Computed values

gas-phase dissociative ionization e⁻ + GaCl(NEtMe) → GaCl + NEtMe⁺ (rearranged) + 2 e⁻ | r2SCAN-D4//ωB97X-D3(BJ) (remark: not checked against measurements) | thermochemical threshold E$_{th}$(0 K): 6.21 eV
polar orthorhombic (Pca21) ZrO2 with Al on 6.25% of the cation sites, Sc on 6.25% of the cation sites and compensating vacancies on 3.12% of the O sites, stress-free, one quasi-random Zr28Al2Sc2O62 cell | HSE06 (remark: not checked against measurements; the polar phase is strongly distorted; a more distorted form of the stress-free polar phase is lower) | computed electronic band gap (counting any defect levels): 5.3 eV
amorphous SiO$_{2}$ with 4.1×10¹⁴ OH/cm², MoO2Br2 adsorbed on a full inhibitor layer of bis(dimethylamino)dimethylsilane (bound by SiMe2(NMe2)2 + H* → SiC4H12N* + C2H7N; 2.1 per nm²), less one molecule per cell,, A = 1.45 nm² per cell | r2SCAN+rVV10 (remark: one patch of a glass that a learned potential made; the reference layer relaxed to a lower form; the slab has a lower form) | nearest-neighbor distance from the molecule's Mo to inhibitor N: 2.37 Å | Δz of the precursor's Mo from the undisturbed layer's top heavy atom, positive above it: 0.7 Å | Q$_{Bader}$(adsorbate): -0.21 e
the gas-phase dissociative ionization e⁻ + V(SH) → V⁺ + SH + 2 e⁻ | ωB97M-V//ωB97X-D3(BJ) (remark: not checked against measurements) | thermochemical threshold E$_{th}$(0 K): 9.75 eV
amorphous InGaZnO$_{4}$ cooled from the melt at 270 K/ps, Ga atom (with a share of the trapped electrons; neighbours O at 1.85, 1.98, 2.02 and 2.20 Å; nearest metal In at 2.74 Å; 1.72 Å from the defect) at an O vacancy (charge 0; the missing O was bonded to 1 In, 2 Ga and 1 Zn; nearest metals In at 1.2 Å, Ga at 1.7 Å, Ga at 2.3 Å, Zn at 2.6 Å and In at 3.6 Å) | r2SCAN (remark: not checked against measurements; a learned potential made the glass; with the core hole its sign may differ) | Ga 1s binding energy shift without final-state effects, relative to the Ga average in the defect-free film: 0.21 eV | initial-state gallium 1s core-electron binding energy minus that of the same atom without the defect: 0.30 eV
HCl on Ge(100)-(2×1) where every dimer carries one SH on one atom and one H on the other, the SH always on the same side of the row, molecular adsorption, coverage 0.78 nm⁻² | r2SCAN+rVV10 | shortest H-bond distance r(H···S), adsorbate Cl-H donor: 2.11 Å | largest adsorption-induced change in Cl-H bond length: 0.055 Å
clean Ru(0001), reaction [C4H9S]* + Ru(EtCp)2 → EtCp* + [C4H9S]Ru(EtCp) (Ru(EtCp)2 = bis(ethylcyclopentadienyl)ruthenium) at a full inhibitor layer of butanethiol (bound by BuSH → C4H9S* + ½ H2; 5.7 per nm²), 1.57 nm² slab cell, gas phase at 10 Pa | transition-state theory on rev-vdW-DF2//r2SCAN+rVV10 (remark: not checked against measurements; from a constrained structure, not a true saddle; the final products' energy is unknown; with estimated vibrations) | log10(net TOF / s⁻¹) at 150 °C, without competing reactions: -98.1 | log10(net TOF / s⁻¹) at 250 °C, without competing reactions: -79.7 | log10(net TOF / s⁻¹) at 350 °C, without competing reactions: -67.1
gas-phase reaction Zn(guan)2 → Zn(guan) + guan, guan: N,N'-diisopropyl-2-dimethylamidoguanidinato | ωB97M-V//PBE0-D3(BJ) (remark: not checked against measurements) | enthalpy of bond dissociation at 298 K: 381.2 kJ/mol | ΔG$_{rxn}$ at 298 K and 1 bar: 314 kJ/mol | ΔG$_{rxn}$ at 500 K and 1 bar: 266 kJ/mol | ΔG$_{rxn}$ at 700 K and 1 bar: 218 kJ/mol
BH$_{2}$⁻ + NH$_{3}$ channel of dissociative attachment to BH$_{2}$(NH$_{3}$) in the gas phase | CCSD(T)//ωB97X-D3(BJ) (remark: not checked against measurements; a ground state's spin is unsure) | thermochemical threshold E$_{th}$(0 K): 1.02 eV
B-doped wurtzite Al$_{0.75}$Sc$_{0.25}$N with B on 8.33% of cation sites, (0001) film, ε$_{xx}$ = ε$_{yy}$ = +3%, single SQS cell (Al$_{32}$Sc$_{12}$B$_{4}$N$_{48}$) | r2SCAN+rVV10 (remark: this method missed its lab check) | electronic dielectric constant in the basal plane: 4.95 | electronic dielectric constant along [0001]: 5.16
one In adatom on free-standing monolayer h-BN with a four-atom hole (one N and its three neighbours) whose 6 rim atoms are replaced by O, saddle-point geometry for through-sheet diffusion | r2SCAN+rVV10 | magnitude of z relative to the sheet midplane: 0.00 Å | Bader partial charge of indium: 0.12 e | site-projected moment of In (Hirshfeld scheme): 0.71 Bohr magnetons | total magnetization: 1 Bohr magnetons | shortest In–O interatomic distance: 2.61 Å | shortest In–B interatomic distance: 2.98 Å
the aqueous cleavage of the Si-O bond of Si(OSiH3)2(OH)-OSiH3 (a cluster model of SiO2) by water (helped by acetic acid), 3 further explicit waters, etchant at 1 mol/L, associative path | ωB97M-V/C-PCM//B3LYP-D4 (remark: this method missed its lab check) | Gibbs energy change ΔG for forming the prereaction complex from the separated reactants at 25 °C: 21.9 kJ/mol | free energy of the Si–O bond-forming transition state TS1 relative to the isolated reactants at 25 °C: 62.9 kJ/mol | relative Gibbs energy of the intermediate adduct (25 °C, separated reactants taken as zero): 57.0 kJ/mol | Gibbs free energy of TS2 (Si–O bond cleavage with 2 H transfers) relative to the separated reactants at 25 °C: 90.3 kJ/mol | free energy of the product complex with respect to the isolated reactants at 25 °C: 36.7 kJ/mol
a 3-atom Mo cluster on bare Si(100), with buckled dimers (p(2×2)), lowest form found, unreacted with the surface | rev-vdW-DF2 (remark: the same calculation in r2SCAN+rVV10 missed its lab check; may include a change of the surface itself; an atom lies within the surface; rests on an intact structure that is metastable against reacting with the surface) | E$_{b}$ = [n E$_{adatom}$/slab − E$_{cluster}$/slab − (n − 1) E$_{slab}$]/n: 0.34 eV | ΔE for detaching one adatom to infinite separation on the surface: 0.77 eV | per-atom energy with the bulk metal as zero: 1.44 eV | per-atom atomisation energy of the adsorbed cluster into gas-phase atoms, leaving the clean slab: 5.32 eV
MoO$_{2}$(NH$_{2}$) on Mo/N-terminated β-Mo$_{2}$N(001) | rev-vdW-DF2 | net Bader charge of the adsorbate: -1.01 e | adsorption-induced work function change at a coverage of one adsorbate per 1.08 nm²: -0.12 eV | upper end of the adsorbate's harmonic vibrational spectrum: 3431 cm⁻¹
anatase polymorph of TiO$_{2}$, C2/c film, (112) orientation, biaxial strain of +0.5%, a ≤ b along the ideal anatase axes | PBEsol on r2SCAN+rVV10 geometries (remark: not checked against measurements) | average titanium Born charge along a: 6.55 e | ⟨Z*$_{bb}$⟩ of Ti: 6.55 e | mean titanium Born dynamical charge along c: 5.74 e | average oxygen Born charge along a: -3.28 e | ⟨Z*$_{bb}$⟩ of O: -3.28 e | mean oxygen Born dynamical charge along c: -2.87 e
Ta atom inserted into amorphous Ta$_{75}$Si$_{25}$, initially placed in the largest voids and relaxed, averaged over sites | PBEsol on r2SCAN geometries (remark: not checked against measurements; a learned potential made the glass) | dissolution energy relative to bulk Ta: 1.47 eV
zincblende BAs, cobalt on the boron site, lowest-energy configuration for each charge state | HSE06 (remark: not checked against measurements) | principal value of the isotropic elastic dipole tensor, P, for q = -1 and E$_{F}$ = E$_{VBM}$ (positive = expansive): 11.8 eV
B1 MgO, boron interstitial, at the global minimum of its migration energy profile | r2SCAN (remark: an unsure charge correction; not checked against measurements) | defect relaxation volume in charge state +3 at E$_{F}$ = E$_{VBM}$: 17.2 Å3 | relaxation volume ΔV$_{rel}$ of the +3 charge state, Fermi energy at the conduction band edge: 46.6 Å3
W(CO)$_{2}$⁻ + NO channel of dissociative attachment to W(CO)$_{2}$(NO) in the gas phase | r2SCAN-D4//ωB97X-D3(BJ) (remark: not checked against measurements) | thermochemical threshold E$_{th}$(0 K): 2.01 eV
Ta migration in bulk fcc Cu | PBEsol (remark: the same calculation in r2SCAN missed its lab check) | ΔE$_{sub}$ of Ta relative to the most stable Ta state there: 0.00 eV | ΔE(Ta_Cu–V_Cu) vs. the lowest-energy Ta configuration there: 1.22 eV
loss of one H atom from adsorbed NH$_{3}$ to the Co/Si-terminated CoSi(100) surface, leaving NH$_{2}$* and H* | harmonic transition-state theory on r2SCAN+rVV10//rev-vdW-DF2 (remark: the same calculation in rev-vdW-DF2 missed its lab check on barriers; the energy of spin polarization is rev-vdW-DF2's; the slab's lower magnetic state isn't used) | log₁₀(k_−1/s⁻¹), reverse step, per site with θ = 1 for each reacting adsorbate, T = 300 °C: 3.0
junction with 11.9 C atoms per nm² sandwiched between (001)-oriented C54 TiSi$_{2}$ electrodes, named from the bottom of the stack upward, close-packed rows mutually parallel, a and c taken as the shortest and longest axes | r2SCAN + Landauer transport (remark: this method missed its lab check on sharp joins of pure metals; an idealized interface; a lower structure may exist) | RA product: 2.49 fΩ m² | electron reflection coefficient R (mean): 57.3 % | area-normalised Landauer conductance, G/A: 0.2300 ×10¹⁵ S/m²
monoclinic (P21/c) Hf$_{0.5}$Zr$_{0.5}$O$_{2}$ with Y on 6.25% and Gd on 6.25% of cation sites and compensating vacancies on 3.12% of O sites, zero pressure, one Hf$_{14}$Zr$_{14}$Y$_{2}$Gd$_{2}$O$_{62}$ SQS | r2SCAN+rVV10 | mean Bader net atomic charge on yttrium: 2.24 e | mean Bader net atomic charge on hafnium: 2.71 e | mean Bader net atomic charge on zirconium: 2.68 e | mean Bader net atomic charge on gadolinium: 2.20 e | mean Bader net atomic charge on oxygen: -1.36 e
hydroxylated m-ZrO$_{2}$($\bar{1}$11) with 4.5 bridging OH/nm², full inhibitor layer of acetic acid (bound by AcOH + OH* → C2H3O2* + H2O), A = 1.33 nm², θ = 4.5 molecules nm⁻² | optB88-vdW//r2SCAN+rVV10 (remark: r2SCAN+rVV10 missed its lab check on layers' densities and losses) | mean reaction energy per molecule: -0.82 eV | ΔE$_{rxn}$ for re-adsorbing the most weakly bound molecule: -0.29 eV